DFT results

According to r2SCAN, orthorhombic La<sub>4</sub>Ga<sub>6</sub>O<sub>15</sub> [No. 46] has a C<sub>11</sub> of 207 GPa, a C<sub>12</sub> of 80.0 GPa, a C<sub>13</sub> of 91.4 GPa, a C<sub>22</sub> of 205 GPa, a C<sub>23</sub> of 99.6 GPa and a C<sub>33</sub> of 220 GPa.

At the r2SCAN+U+rVV10 level, triclinic C<sub>4</sub>H<sub>20</sub>Cl<sub>4</sub>CoN<sub>2</sub>O<sub>4</sub> [No. 2] shows an average cobalt spin moment with its induced spin polarisation included of 3 Bohr magnetons.

At the r2SCAN+rVV10 level, monoclinic Rb<sub>3</sub>LiTh<sub>2</sub>S<sub>6</sub> [No. 12] shows a conduction-band effective mass at 17° from [10−1] of 0.82 m₀, a conduction-band effective mass at 11° from [101] of 0.94 m₀ and an electron m* (∥ b) of 0.95 m₀.

According to r2SCAN+rVV10, CsBeInI4 [P21/m] has a Be NQCC (absolute value) of 0.052 MHz, a highest pure quadrupole resonance frequency of beryllium of 0.027 MHz, a principal component of the electric field gradient at the indium site of 3.90 ×10²¹ V/m², an asymmetry parameter of the electric field gradient at In of 0.12, an In NQCC (absolute value) of 72.8 MHz and a highest pure quadrupole resonance frequency of indium of 12.1 MHz.

According to r2SCAN, TiV4Fe5 [P4/mmm] has a plasma frequency of 4.47 eV, a Fermi-surface rms average of v<sub>F</sub> of 3.59 ×10⁵ m/s, a λ × ρ<sub>0</sub> of 9.56 ×10⁻¹⁶ Ω m², a smallest principal plasma frequency of 4.25 eV, a highest plasma frequency ω<sub>p</sub> in any direction of 4.58 eV and a resistivity–mean free path product along the best axis of 8.90 ×10⁻¹⁶ Ω m².

According to r2SCAN, tetragonal Cr<sub>2</sub>Ni<sub>9</sub>Al [No. 123] has a μ_Cr of 2.52 Bohr magnetons.

At the HSE06 level, orthorhombic PaBr<sub>2</sub>Cl [No. 44] shows a calculated band gap of 1.2 eV.

At the r2SCAN level, La4FeRu3As4O4 [P-42m] shows a La 5d projected DOS at the Fermi level (states/eV per La atom) of 0.056, a La 4f projected DOS at the Fermi level (states/eV per La atom) of 0.015, a Fe 3d projected DOS at the Fermi level (states/eV per Fe atom) of 0.47, a Ru 4d projected DOS at the Fermi level (states/eV per Ru atom) of 0.40, an As 4s projected DOS at the Fermi level (states/eV per As atom) of 0.002 and an As 4p projected DOS at the Fermi level (states/eV per As atom) of 0.11.

At the r2SCAN level, tetragonal TiPd<sub>8</sub> [No. 139] shows a plasma frequency of 4.93 eV, a Fermi-surface rms average of v<sub>F</sub> of 3.91 ×10⁵ m/s, a λ × ρ<sub>0</sub> of 9.79 ×10⁻¹⁶ Ω m², a smallest principal plasma frequency of 4.77 eV, a highest plasma frequency ω<sub>p</sub> in any direction of 5.01 eV and a resistivity–mean free path product along the best axis of 9.57 ×10⁻¹⁶ Ω m².

According to r2SCAN+rVV10, monoclinic Sr<sub>2</sub>Sn<sub>2</sub>N [No. 11] (remark: metallic, and in good metals electrons carry most of the heat) has a ratio of bulk to shear moduli (K/G) of 1.99, a longitudinal acoustic velocity of 3.79 km/s, a shear sound velocity of 2.08 km/s, a mean acoustic wave velocity of 2.32 km/s, a Debye temperature of 229 K and a minimum lattice thermal conductivity κ<sub>min</sub> of 0.49 W/m-K.

At the r2SCAN level, rhombohedral Cs<sub>4</sub>PbF<sub>6</sub> [No. 167] shows a convex hull distance ΔE<sub>hull</sub> of 10 meV/atom, a cohesive energy E<sub>c</sub> of 3.76 eV per atom, a density of 5.16 g/cm3 and a DFT+SOC formation energy of -2.748 eV per atom.

At the r2SCAN level, triclinic C<sub>19</sub>H<sub>13</sub>NO [No. 2] shows an E<sub>g</sub> (r2SCAN, no SOC) of 2.45 eV.

According to r2SCAN, monoclinic Ba<sub>5</sub>Pt [No. 8] has a calculated E<sub>g</sub>^SOC of 0.00 eV.

At the r2SCAN level, rhombohedral Li<sub>3</sub>In<sub>2</sub> [No. 166] shows an interband ε<sub>2</sub> at 0.5 eV of 12, an interband ε<sub>2</sub> at 0.75 eV of 4.9, an interband ε<sub>2</sub> at 1 eV of 3.9, an interband ε<sub>2</sub> at 1.25 eV of 5.7, an interband ε<sub>2</sub> at 1.5 eV of 14 and an interband ε<sub>2</sub> at 2 eV of 17.

According to r2SCAN, tetragonal MgRh<sub>2</sub>Sn<sub>2</sub> [No. 127] has a principal component of the electric field gradient at the magnesium site of 3.15 ×10²¹ V/m², an asymmetry parameter of the electric field gradient at Mg of 0.00, a Mg NQCC (absolute value) of 15.2 MHz, a highest pure quadrupole resonance frequency of magnesium of 4.55 MHz, a principal component of the electric field gradient at the rhodium site of -3.73 ×10²¹ V/m² and an asymmetry parameter of the electric field gradient at Rh of 0.07.

At the r2SCAN+SOC level, monoclinic Sn(HF<sub>2</sub>)F<sub>3</sub> [No. 15] shows an energy separation of the spin-split valence bands of 0.00 meV, a coefficient α of the SOC-induced valence-band spin splitting of 0.00 eV Å, a spin splitting Δ<sub>CB</sub> of 0.00 meV and a spin-splitting strength α in the conduction band of 0.00 eV Å.

According to r2SCAN, monoclinic CsK<sub>2</sub>ScF<sub>6</sub> [No. 14] has a m<sub>e</sub>* at 3° from a of 0.53 m₀, an electron effective mass along a direction 3° from the reciprocal axis c* of 0.63 m₀ and an electron m* (∥ b) of 0.72 m₀.

At the r2SCAN+rVV10 level, orthorhombic C<sub>18</sub>H<sub>3</sub>BF<sub>12</sub> [No. 41] shows a heat of formation of -0.7 eV per atom.

According to r2SCAN, hexagonal Zr<sub>2</sub>PN [No. 194] has an interband ε<sub>2</sub> at 3 eV of 15 and an interband ε<sub>2</sub> at 5 eV of 7.2.

According to r2SCAN, monoclinic Li<sub>3</sub>CuAl<sub>2</sub>O<sub>6</sub> [No. 12] has a convex hull distance ΔE<sub>hull</sub> of 11 meV/atom, a cohesive energy E<sub>c</sub> of 5.13 eV per atom and a density of 3.96 g/cm3.

According to r2SCAN, monoclinic Na<sub>2</sub>MoTe<sub>4</sub>O<sub>12</sub> [No. 15] has a per-atom electron population of the occupied Mo(4d) states of 3.4, a VBM-referenced center of mass of the occupied Mo 4d partial DOS of -4.48 eV, a per-atom electron population of the occupied Te(5s) states of 1.4, a VBM-referenced center of mass of the occupied Te 5s partial DOS of -8.09 eV, a per-atom electron population of the occupied Te(5p) states of 1.9 and a VBM-referenced center of mass of the occupied Te 5p partial DOS of -4.30 eV.

At the r2SCAN+SOC level, monoclinic Li<sub>2</sub>YAcTe<sub>4</sub> [No. 10] shows a r2SCAN E<sub>g</sub> w/ SOC of 1.18 eV.

According to r2SCAN, tetragonal LaTi<sub>2</sub>Co<sub>2</sub> [No. 139] has a net magnetic moment μ of 0.0 μB per atom.

According to r2SCAN, tetragonal Sc<sub>6</sub>RuPd [No. 139] has a reflectivity (450 nm) of 45 %, a reflectivity (550 nm) of 41 %, a reflectivity (633 nm) of 45 % and a reflectivity (650 nm) of 46 %.